DFT results

Calculations on CaCoNi₂Ga₄ (space group R3̄m) with HSE12s yield a D(E) averaged from about 0.2 eV below to about 0.2 eV above E_F of 0.406 states/eV per atom.
Calculations on MnN(110) surface (space group I4/m) (10.5-Å-thick slab) with LDA yield a vacuum work function of 5.68 eV.
Calculations on ScIn₃AlN₅(100) surface (space group Imm2) (6.9-Å-thick slab) with HSE06 yield a CBM depth below vacuum of 4.01 eV.
With HISS, we obtain for the (111) surface of Cs2NpBr6 (space group Fm-3m) (19.0 Å film) an ionization potential (IP) of 7.63 eV.
With rigid-ion Morse (force field), we obtain for Mg₂Zn₄GeO₈ (space group I4/mmm) a polycrystalline transverse sound velocity of 3.975 km/s and a Debye temperature from elastic constants of 613.4 K.
With SevenNet-l3i5 (machine-learned potential), we obtain for C14 TiCr₂(101̄0) surface (8.4-Å-thick slab) a surface energy of 2.10 J m-2.
Calculations on a neutral In vacancy (site 3 of 5) in In5GaP3As3 (space group Cm) (36-atom cell) with r2SCAN yield a mean outward relaxation of the nearest neighbours around the defect of -0.212 Å and a largest host-atom relaxation distance of 0.301 Å.
Calculations on a substitutional Nb atom (Nb_Ge) (site 2 of 2) in Ge-III (1/24 substitution) with PBEsol yield a substitution energy of 1.40 eV.